Calculated properties

SrLa2Se4 (#227); r2SCAN meta-GGA; static dielectric constant 12.1
Mg6TiO8 (#225), +0.75% uniaxial strain parallel to [001]; HSE06 hybrid DFT; theoretical minimum direct band gap 5.585 eV; strain energy per atom 0.351 meV per atom; uniaxial normal stress (compression negative) 1.497 GPa
SrCaSn4Se6 (#12); rMS-RPBEl; theoretical band gap 0.67 eV
Cd2HgZnS4 (P-4m2); Stillinger-Weber (force field); average volume per atom 23.5 Å³/atom